| Crystal | System | Method | Remark | Result |
|---|---|---|---|---|
| TiN(111):NH (one NH in each N site of the next layer to grow) | reaction N-H* + Ru(dmbd)(CO)3 → N-Ru(CO)3(dmbd·H)* (Ru(dmbd)(CO)3 = tricarbonyl(2,3-dimethylbutadiene)ruthenium), 0.93 nm² cell | RPBE//r2SCAN+rVV10 | not checked against measurements; the path was followed in a higher electronic state | reaction energy (from the separated reactants to the adsorbed products, with the surface annealed) 1.93 eV |
| amorphous WO3 with 4.1 OH per nm² (a model of tungsten's native oxide), carrying the product of MoO2(acac)2 → MoO2(acac)* + acac* | H2 adsorbed, 1.46 nm² cell | r2SCAN+rVV10 | one patch of a glass that a learned potential made; the precursor's own reaction is doubtful | change in the cell's dipole moment on adsorption (positive if its positive end points outward) -0.02 e Å; zero-point correction to the adsorption energy 0.05 eV; harmonic entropy of adsorption (250 °C, 1 bar) -70 J/(mol K) |